Simulation summary

alpha-quartz SiO2 [P3221], Mg on Si's site next to interstitial Na; r²SCAN (remark: the host may rearrange around Mg_Si–Na_i(+2); the host may rearrange around Mg_Si–Na_i(+1)); (2+/+) thermodynamic transition level above the valence band edge -0.25 eV